DFT results

r²SCAN+rVV10 gives a surface Zn atom (bonded to 3 O, and to N of the adsorbate; 1.0 Å below the adsorbate-free surface's top heavy atom) beside intact adsorbed HfCp(NMe2)3 on hydroxylated wurtzite ZnO(0001), with 5.6 bridging OH per nm² (coverage 0.92 per nm²) (remark: the slab has an unscreened polarization field; partly dissociated, with a bond stretched by over 18%; a bond of the surface opens) a shortest bond length Zn-O of 1.97 Å, a longest bond length Zn-O of 2.08 Å and a bond length Zn-N (to the adsorbate) of 2.02 Å.